DFT results

r2SCAN+rVV10 predicts that NbCl5 on an initially clean (111) surface of CoSi2, topmost layers Si-Co-Si (non-dissociative adsorption, θ = 0.91 nm⁻²) (remark: partly dissociated, with a bond stretched by over 18%; at best metastable, as a reacted form is lower in r2SCAN+rVV10) has a shortest bond from adsorbate Nb to surface Co of 2.74 Å, a shortest bond from adsorbate Nb to surface Si of 2.75 Å, a shortest bond from adsorbate Cl to surface Co of 2.32 Å, a shortest bond from adsorbate Cl to surface Si of 2.20 Å and a largest change in Nb-Cl bond length on adsorption of 0.592 Å.